Simulation summary

## TiCo2Mn (Fm-3m, no. 225), neutral point defect Ti_Mn, supercell size: 32 atoms
DFT (LDA) results
density of states within about 0.4 eV of the Fermi energy: 0.790 states/eV per atom
spin polarisation in the vicinity of the Fermi level: 0.29 %
cell spin magnetic moment: 33.25 μB
max. atomic spin moment ms: 2.787 μB